Simulation summary

Compound & Symmetry & Theory & Spontaneous magnetization [T] & DOS spin polarization at E$_F$ [%] \\
\hline
Zr$_2$CrAl$_3$ & P6$_3$/mmc & r2SCAN & 0.26 & 17 \\